- manganese tantalate (C2/m): r2SCAN E<sub>f</sub> -2.84 eV atom⁻¹
- NaK<sub>2</sub>Cl<sub>3</sub> (I4/mmm): PET-OMat-S (machine-learned potential) E<sub>f</sub> -2.02 eV atom⁻¹
- Ag<sub>3</sub>Al<sub>2</sub>GaS<sub>6</sub> (P31m): PBEsol E<sub>f</sub> -0.63 eV atom⁻¹
- Mg4ZnS4Te (I-4): PBEsol E<sub>f</sub> -1.15 eV atom⁻¹